Simulation summary

* the gas-phase dissociative electron attachment e⁻ + Ge(SH) → Ge + SH⁻: CCSD(T)//ωB97X-D3(BJ) (remark: not checked against measurements; an atom's spin-orbit lowering may be too small) thermochemical reaction threshold ΔE(0 K) 1.02 eV
* dissociation of adsorbed HCN into adsorbed CN and H on Ir(211): optB88-vdW//rev-vdW-DF2 (remark: the same calculation in rev-vdW-DF2 missed its lab check) forward activation barrier from the adsorbed reactant 0.68 eV, transition-state energy relative to the gas-phase reactant -1.24 eV
* gaseous H2S2, name: disulfane: r2SCAN-D4//ωB97X-D3(BJ) adiabatic ionisation energy 8.81 eV
* Si<sub>27</sub>C<sub>18</sub>O<sub>45</sub>H<sub>54</sub> supercell representing low-k OSG (SiCOH) with 2 terminal methyls per 3 Si, reaction Si-CH3 + H2S → Si-SH + CH4 of one molecule with one Si-CH3 bond, at one 1.83 Å bond picked for a low transition state, with the attacked Si bonded to 3 O and 1 C, and the leaving C to 3 H and 1 Si at angles of 111°, 111° and 111° to the bond: transition-state theory on r2SCAN+rVV10 (remark: not checked against measurements; the glass is a bond-switching model; may be several orders of magnitude too high; no tunnelling or back reaction) log10(k/s⁻¹) at 25 °C, with the molecule already next to the bond -24.0, log10(r/s⁻¹) for the per-bond rate r at 25 °C and an equilibrium gas pressure of 1 bar -29.1
* reaction Mo((CH3)3CN)2(N(CH3)2)2* → Mo((CH3)3CN)2(CH3NCH2)(N(CH3)2)* + H* on Mo(110) precovered with 1.1 (CH3)3CN per nm², 1.75 nm² cell: RPBE//rev-vdW-DF2 (remark: an adsorbed state may be short-lived; the reactant is unbound in this method, so this means little) forward activation barrier from the adsorbed reactant 0.36 eV
* low-density amorphous InGaZnO<sub>4</sub> (4.75 g/cm³), O atom (neighbours Zn at 1.99 Å (which has 3 O), Zn at 2.05 Å (3 O), In at 2.16 Å (5 O), In at 2.17 Å (5 O); 2.8 Å from the defect) at an O vacancy (charge 0; the missing O was bonded to 1 In and 3 Zn; nearest metals Zn at 1.6 Å, In at 1.6 Å, Zn at 2.3 Å, Zn at 3.0 Å and Zn at 3.1 Å), 1 eV broadening, energy scale calibrated to ZnO's measured peak: LAK with a full core hole on r2SCAN geometries (remark: such values missed their lab check; a learned potential made the glass; includes a lasting rearrangement of the glass) photon energy at which the O K-edge absorption cross section first reaches 0.25 Mb 531.78 eV, center of mass of the O K-edge XAS spectrum between 528 and 548 eV 538.32 eV, 1st peak energy in O K-XANES (of 3 peaks) 533.2 eV, energy position of oxygen K-edge XANES peak 2 of 3 535.9 eV, energy of the 3rd of 3 peaks in the O K-edge XAS spectrum 540.0 eV
* amorphous oxide of In and Zn in the atomic ratio 1:1, O atom (neighbours Zn at 1.90 Å (which has 4 O), Zn at 1.99 Å (4 O), Zn at 2.01 Å (4 O), Zn at 2.05 Å (4 O); 2.31 Å from the defect) at interstitial H (charge -1; as H on metal; nearest metals Zn at 1.8 Å, In at 1.9 Å, Zn at 2.0 Å, Zn at 3.0 Å and In at 3.1 Å): r2SCAN (remark: such values missed their lab check; a learned potential made the glass; it may ionize in a larger cell; usually not the lowest form at this charge; the sign means little, as η is near 1) ¹⁷O quadrupolar coupling constant C_Q -2.33 MHz, asymmetry parameter η of the electric field gradient tensor 0.98
* HfCl4 adsorbed on AlN(0001), with OH on three in four of the top Al atoms and H2O on the rest, coverage 1.00 per nm², intact: r2SCAN+rVV10 (remark: the slab has an unscreened polarization field; the surface is metastable, as it has a lower form; at best metastable, as a reacted form is lower in r2SCAN+rVV10; a bond of the surface opens) shortest Hf_ads–O_surf bond distance 2.17 Å, min. d(H···Cl), H-bond with surface O-H as the donor 1.96 Å, largest Hf-Cl bond length change upon adsorption 0.349 Å
* subsurface interstitial N under the Si-terminated tetragonal MoSi2(112) surface, the most weakly bound atom of an adsorbed layer of 4.8 N atoms/nm² (4 per cell), with the others left on the surface, most stable site 2.15 to 4.3 Å deep: BEEF-vdW on rescaled rev-vdW-DF2 geometries (remark: the same calculation in rev-vdW-DF2 missed its lab check on pure metals) energy referenced to nitrogen adsorbed on the surface 2.89 eV
* tetragonal SnP, (001) top surface, current along [100], single crystal with fully diffuse surfaces: r2SCAN + a Boltzmann size-effect model (remark: not checked against measurements; its bulk resistivity comes from a calculation that missed its lab check) thin-film resistivity at 295 K and 5 nm thickness 9.37 μΩ cm, thin-film resistivity at 295 K and 10 nm thickness 7.64 μΩ cm, thin-film resistivity at 295 K and 20 nm thickness 6.76 μΩ cm
* bare, unpassivated NiSi(010) (space group No. 62, Pnma setting, b shortest), Si atom (in SiH; bonded to H, and to 4 Ni and Si of the surface) of reacted SiH2 (split into SiH (on Ni and Si) and H (on Ni)), coverage 0.89 per nm²: r2SCAN+rVV10 (remark: the thin slab distorts; the surface is metastable, as it has a lower form; other products may be lower) silicon–hydrogen bond length 1.49 Å, shortest Si–Ni_surf bond distance 2.28 Å, length of the longest bond from silicon to surface nickel 2.41 Å, length of the Si–Si bond to the surface 2.48 Å, vertical position with respect to the top non-H surface atom prior to adsorption 0.2 Å
* pristine (100) surface of TiN, bis(tert-butylimido)bis(dimethylamido)molybdenum adsorbed on a full inhibitor layer of ethanol (bound by EtOH → C2H5O* + ½ H2; 6.7 per nm²), 1.78 nm² cell: rev-vdW-DF2//r2SCAN+rVV10 (remark: not checked against measurements) E<sub>ads</sub> of the molecule (negative = bound) -0.56 eV
* H<sub>2</sub>O* + I* → HI* + OH* on Si-terminated CoSi<sub>2</sub>(111): rev-vdW-DF2 (remark: this method missed its lab check; no saddle, and the path may rise further; the top lies below the separated reactants or products) maximum energy along the proposed reaction path, relative to the separately adsorbed reactants 0.65 eV
* polar orthorhombic (space group No. 29) HfO<sub>2</sub> with Ca on 3.12% of cation sites, compensating V_O on 1.56% and uncompensated V_O on 1.56% of O sites, stress-free, one quasi-random Hf31CaO62 cell, lowest unconstrained path found for polarization reversal in 32 formula units: r2SCAN+rVV10 (remark: not checked against measurements; a path that begins at a vacancy wasn't tried) energy barrier for polarization reversal 55.8 meV per formula unit
* cubic Al<sub>3</sub>Lu (Pm-3m, #221), aluminum atoms randomly occupying lutetium lattice sites, 5.8 per 100 lattice sites, or 23% of the Lu sites: PBEsol mass density 5.17 g/cc, (V − V<sub>perfect</sub>)/V<sub>perfect</sub> at equal number of lattice sites (uncertainty ≥ 0.5 pp) -1.4 %
* an adlayer of atomic N on Si-terminated IrSi(011) (axes b < a < c), 1.57 nm² cell: rev-vdW-DF2 (remark: not checked against measurements; the surface itself rearranges; lies above a mixture of thinner and denser layers in rev-vdW-DF2) ΔE<sub>f</sub> per adsorbate at 2.5 nm^-2 vs. N<sub>2</sub>(g), mean 0.73 eV, ΔE<sub>f</sub> per adsorbate at 5.1 nm^-2 vs. N<sub>2</sub>(g), mean 0.65 eV
* hexagonal MoP (P-6m2, #187), Co in solid solution, rich limits set by the pure elements or spontaneous vacancies, ignoring other compounds: r2SCAN (remark: not checked against measurements) equilibrium interstitial diffusion activation energy Q in the Mo-rich limit, measured from its lowest-energy site 2.91 eV, equilibrium interstitial diffusion activation energy Q in the P-rich limit, measured from its lowest-energy site 4.32 eV
* W(110) (clean surface), reaction MoOCl4 → MoOCl3* + Cl* at a full inhibitor layer of butylphosphonic acid (bound by BuPO3H2 → PC4H10O3* + ½ H2; 5.4 per nm²), less one molecule per cell,, 1.48 nm² cell, gas at 10 Pa: transition-state theory on rev-vdW-DF2//r2SCAN+rVV10 (remark: not checked against measurements; a product has no bond to the surface, and might desorb; each molecule is taken to wait as the bound ion; the adsorbed precursor is ionized, so this holds only at about one per cell; the inhibitors move aside, over an unknown barrier; the product can fall back, so it assumes a further step that takes 1 s; the reference layer relaxed to a lower form; with estimated vibrations) log₁₀ of the net reaction rate per surface site (s⁻¹) at 250 °C, side reactions ignored -0.4, log₁₀ of the net reaction rate per surface site (s⁻¹) at 400 °C, side reactions ignored -0.5, log₁₀ of the net reaction rate per surface site (s⁻¹) at 550 °C, side reactions ignored -0.7
* initially bare NiAl(110), after adsorbing 4.3 Cl per nm², removal of one surface atom as Ni(g), 0.92 nm² cell: r2SCAN+rVV10 (remark: not checked against measurements; an upper bound) removal energy at the easiest site found, with any ligands taken from the surface 4.81 eV
* the gas-phase ion-pair formation e⁻ + ZnEt(SiMe3) → ZnEt⁻ + SiMe3⁺ + e⁻: PBE0-D3(BJ)//ωB97X-D3(BJ) (remark: not checked against measurements) thermochemical reaction threshold ΔE(0 K) 8.24 eV
* adsorbate-free Cu(111) surface, ordered monolayer of the phosphonic acid C6H6F9O3P (R-PO(OH)2 → RPO3H* + ½ H2, R = 1H,1H,2H,2H-perfluorohexyl), 3.04 molecules per nm², 1 per cell: rev-vdW-DF2 (remark: not checked against measurements) reaction energy per molecule relative to the uncoated surface and gas-phase molecules (negative = favorable) -1.63 eV, ΔE<sub>rxn</sub> per unit area (vs uncoated surface + gas, negative if exothermic) -5.0 eV/nm², bare-surface work function Φ<sub>0</sub> 5.06 eV
* isolated neutral P–Zr atom pair, lowest electronic state found, the interaction energy over the bare nuclei's repulsion: scalar-relativistic r2SCAN (remark: not checked against measurements; r2SCAN's free Zr atom has a configuration that isn't the lowest in CCSD(T)) screening function at r = 1.5 Å 0.00187, screening function at r = 1.6 Å 0.00103, screening function at r = 1.8 Å -0.000152, screening function at r = 2 Å -0.000748
* NbF<sub>3</sub> adsorbate on NbSi<sub>2</sub>(10-12), Si-terminated: rev-vdW-DF2 (remark: the surface itself rearranges; some starts fell apart, so it may be short-lived) smallest bond length between Nb of the adsorbate and Si of the surface 2.58 Å, minimum Nb(ads)-Nb(surf) bond distance 2.95 Å, smallest bond length between F of the adsorbate and Nb of the surface 2.25 Å, max. Nb-F bond length (adsorbate) 2.07 Å
* RhAl (Pm-3m), free-standing 1.05 nm thick (110) film, 5 atomic layers, with 8 O atoms/nm² adsorbed in an ordered layer on the top face, 300 K, current along [1-10]: r2SCAN (remark: not checked against measurements) conductance per unit width in the ballistic limit (Fermi energy shifted by -0.2 eV) 4.20 G₀/nm, conductance per unit width in the ballistic limit (Fermi energy shifted by -0.1 eV) 4.25 G₀/nm, conductance per unit width in the ballistic limit (Fermi energy shifted by +0.1 eV) 4.25 G₀/nm, conductance per unit width in the ballistic limit (Fermi energy shifted by +0.2 eV) 4.57 G₀/nm
* ZrO<sub>2</sub>:Tm (Pca2₁, 18.8% cation-site substitution, 4.69% of O sites vacant for charge balance), stress-free, one quasi-random Zr26Tm6O61 cell: PBEsol (remark: not checked against measurements; the polar phase is strongly distorted) isotropic aggregate bulk modulus, (K<sub>V</sub> + K<sub>R</sub>)/2 189 GPa, Hill shear modulus, G<sub>H</sub> 80 GPa
* amorphous In-Ga-Zn oxide (In:Ga:Zn = 1:3:6), O atom (neighbours Ga at 1.79 Å (which has 3 O), Ga at 1.83 Å (4 O), Zn at 2.10 Å (5 O); 3.11 Å from the defect) at an O vacancy (charge +1; the missing O was bonded to 1 Ga and 3 Zn; nearest metals Zn at 2.1 Å, Zn at 2.2 Å, Zn at 2.5 Å, Ga at 2.5 Å and Ga at 3.1 Å): HSE06 on r2SCAN geometries (remark: a learned potential made the glass; this form is never the stable one in HSE06) s-projected atomic spin population (PAW sphere) 0.006 electrons, p-projected spin density integrated over the atomic PAW sphere 0.062 electrons
* orthorhombic Pca2₁ HfO<sub>2</sub>, (111) film at +2% biaxial strain, single domain, axis 1 the long one and 3 along the polarization as counted from fluorite: r2SCAN+rVV10 (remark: not checked against measurements) elastic tensor component C<sub>11</sub> 330 GPa, elastic tensor component C<sub>22</sub> 400 GPa, elastic tensor component C<sub>33</sub> 395 GPa, elastic tensor component C<sub>23</sub> 119 GPa, elastic tensor component C<sub>13</sub> 86 GPa, elastic tensor component C<sub>12</sub> 117 GPa
* antipolar orthorhombic (Pbca) HfO2 with Si on 3.12% of the cation sites and uncompensated vacancies on 3.12% of the O sites, stress-free, one quasi-random Hf31SiO62 cell: r2SCAN (remark: not checked against measurements) shortest lattice parameter of the pseudocubic cell 4.991 Å, pseudocubic lattice parameter b<sub>pc</sub>, with a<sub>pc</sub> ≤ b<sub>pc</sub> ≤ c<sub>pc</sub> 5.069 Å, longest pseudocubic axis 5.233 Å
* charge-compensated wurtzite Al<sub>0.67</sub>Sc<sub>0.33</sub>N with 2.08% of the cation sites and 2.08% of the N sites vacant, stress-free, one quasi-random Al31Sc16N47 cell, lowest unconstrained path found for polarization reversal in 48 formula units: HSE06 on r2SCAN+rVV10 geometries computed bandgap energy (at the transition state) 2.55 eV
* zincite (ZnO), Os at the Zn position (Os<sub>Zn</sub>), charge +2, atom: Zn with 3 O at 1.90 Å, 5.3 Å from the defect: r2SCAN ground-state Bader charge of Zn 1.23 e, change in Zn Bader charge relative to the perfect crystal -0.04 e
* α-quartz GeO2 (P3121), interstitial C, in the lowest form on its migration path: PBEsol (remark: a rival form or path lies close; not checked against measurements) lowest eigenvalue of the elastic dipole tensor in charge state 0 (positive for lattice expansion) 0.7 eV, intermediate eigenvalue of the elastic dipole tensor in charge state 0 (positive for lattice expansion) 5.1 eV, elastic dipole tensor, max. principal value (q = 0, > 0 for expansion) 7.0 eV
* AlBrI adsorbed on Al-terminated Al3Ta(110): optB88-vdW//rev-vdW-DF2 (remark: the same calculation in rev-vdW-DF2 missed its lab check) reaction energy to form it from solid aluminum and gaseous HBr, HI and H<sub>2</sub> -3.50 eV